- Bi2Sb2SeS3Te2, two-dimensional (2D) nanosheet: DFT (PBEsol) min. optical phonon freq. at Γ (imag. as negative) 30.33 cm⁻¹